SrLa2Al2O7 (space group I4mm) | HSE06 | calculated E_gap 4.38 eV
MnAlSi (space group I4mm) | Boltzmann equation in r²SCAN | relative coherence contribution to the lattice thermal conductivity at room temperature (BTE, r2SCAN) 0.35 % | highest-to-lowest directional ratio of lattice thermal conductivity κ_l at room temperature obtained by solving the BTE with r2SCAN force constants 1.16 | lattice thermal conductivity along the least conductive direction at room temperature (BTE, r2SCAN) 32.18 W/m-K | average relative linewidth ⟨Γ/ω⟩ at room temperature from the r2SCAN phonon Boltzmann equation 0.50 % | directionally averaged lattice contribution to the thermal conductivity at room temperature (DFT, r2SCAN) 35.6 W/m-K
chalcopyrite ZnGeP2 (space group I-42d) | r²SCAN, without spin-orbit coupling, averaged at 300 K | avg. m_h* 0.39 m_e [experimental value: hole mass 0.5 m_e (chalcopyrite)]
LuYO2S (space group P3m1) | r2SCAN | shear elastic modulus 73 GPa | modulus of elasticity 185 GPa
TiWO4 (space group Cmmm), (0 1 0) face | r²SCAN+rVV10 | vacuum work function 5.21 eV
ScNbB4 (space group Immm), (1 1 2) face | r2SCAN | surface formation energy 2.86 J/m^2
zinc blende gallium arsenide (space group F-43m) | r²SCAN+rVV10 | mass density 5.34 g/cc | formation energy with respect to competing phases -441 meV atom⁻¹ | cohesive energy (E_coh) 3.49 eV atom⁻¹ [experimental value: density 5.3 g/cm³ (298 K), cohesive energy 3.18 eV per atom]
rock salt calcium oxide (space group Fm-3m) | r2SCAN | electronic contribution to the dielectric constant from r2SCAN 3.52 [experimental value: electronic permittivity 3.4 (square of refractive index)]
CdZnS4 (space group P2_1/c) | HSEsol | net magnetic moment μ 0.00 μB/atom
Zr5NCl3 (space group P-3m1) | r2SCAN | charge-current spin polarization P_j (majority spin positive) 0.00 % | minimum directional plasma frequency 0.01 eV | plasma frequency maximized over polarization directions 2.02 eV | product of bulk resistivity and electron mean free path 41.7 10⁻¹⁶ Ω m² | ρλ figure of merit along the optimum axis 27.8 10⁻¹⁶ Ω m² | rms electron velocity at the Fermi level 1.88 10⁵ m/s
AcHO (space group F-43m), (1 1 0) face | r2SCAN | surface formation energy 0.75 J/m^2
AgO2 (space group P-3m1) | r²SCAN+rVV10 | maximum magnetic moment on an individual atom 0.24 Bohr magnetons | μ_0M 0.00 T | absolute DOS spin polarization at E_F 0.00 % | energy by which FM order is favored over the best competing order -27 meV per magnetic atom